Calculated properties

When KLiCdTe2 (space group I-4m2) is calculated with PET-OMAD-S (machine-learned potential), the average volume per atom is 30.1 Å3/atom. When In5GaP2Bi4 (space group #5) is calculated with PET-OMat-S (machine-learned potential), the B_0 is 37 GPa. When In2Al3As5 (space group #44) is calculated with r2SCAN, the hole effective mass (harmonic mean over directions) is 0.210 m0. When Mg2LaAg2 (space group #139) is calculated with PET-OMat-S (machine-learned potential), the modulus of rigidity (Hill average) is 9.69 GPa, the modulus of elasticity (Hill average) is 27.38 GPa, the C11 is 54.89 GPa, the C12 is 53.04 GPa, the C13 is 44.70 GPa and the C33 is 76.03 GPa. We ran AM05 on TaNb2TiN4 (space group #156) and found that its electronic DOS in a window of about ±0.2 eV centered on the Fermi energy is 0.361 states/eV per atom. We ran HSE06 on MnPb2 (space group #140) (+4.5% shear, axes [110] and [001]) (remark: without LO-TO splitting) and found that its highest-frequency Γ mode without LO–TO splitting is 173 cm^-1. We ran PBEsol on Mg4CdZnO6 (space group #6) and found that its B_0 is 96 GPa. When Au5In (space group #155) is calculated with LDA, the electronic DOS in a window of about ±0.2 eV centered on the Fermi energy is 0.306 states/eV per atom. We ran r2SCAN on Mg3Cu2In (space group #123) (remark: doubtful: the k-mesh, or the interpolation on it, may be too coarse) and found that its length of lattice vector a is 3.098 Å and its lattice parameter c is 11.07 Å. We ran r2SCAN+SOC on SrMgCu2 (space group #166) and found that its ΔH_f is -0.05 eV per atom. When MnTe (space group #36) is calculated with GAM, the net magnetic moment μ is 0.00 Bohr magnetons per atom. When Sr2LaFeO6 (space group #225) is calculated with r2SCAN (remark: not the ground state), the m_e* is 1.13 m0. We ran AM05 on HfPtPdCu (space group #119) (+2.4% (001) biaxial strain, out-of-plane dimension fixed) and found that its electronic DOS in a window of about ±0.2 eV centered on the Fermi energy is 0.380 states/eV per atom, its ⟨v_F⟩ is 5.406 10⁵ m/s, its elastic strain energy is 21.81 meV atom⁻¹ and its mean in-plane stress (negative in compression) is 9.310 GPa. We ran Stillinger-Weber (force field) on Cd2STe (space group #31) (1.5 GPa) and found that its average volume per atom is 28.3 Å3/atom. We ran HSE06+BSE on CaZrF6 (space group #148) (lattice fixed to that of CaTiF6) and found that its binding energy of the lowest Q = 0 exciton is 3.722 eV, its lowest bright exciton energy is 6.710 eV and its 589 nm refractive index with excitonic contributions included is 1.504. We ran GW (G0W0 from PBEsol) on KLaSn2O6 (space group #44) and found that its calculated E_g is 3.28 eV.